First-principles data

Calculations on a shorted capacitor of polar (Pca21) ZrO2 (001) between N-ended MoN(0001) electrodes (8 cation planes thick, NiAs-type MoN strained to fit the film, abrupt single-domain model, polarization counted from cubic fluorite) with LDA on r²SCAN+rVV10 geometries (remark: not checked against measurements; the electrode is strained by up to 7.6%; an electrode reconstructed) yield an electric field in the film perpendicular to the interfaces (positive in the polarisation direction) of 9.4 MV/cm.